{"compound": "Ta(110) on top of BaF2(110) (fluorite structure)", "method": "r2SCAN+rVV10 with HSE06 band edges", "electron barrier [eV]": 2.52}
{"compound": "RhPb2 on AlGaAs2(001)", "method": "r²SCAN", "interface energy [J/m²]": 0.62}
{"compound": "tetragonal CaCrO4(100) on orthorhombic Ba2ZnAs2(010)", "method": "r2SCAN+rVV10", "work of separation [J/m²]": 0.87, "shortest distance across [Å]": 2.73, "interface dipole [eV]": 2.36}
{"compound": "film of LaPd5 on AlGaAs2(110)", "method": "r²SCAN", "interface energy [J/m²]": 0.03}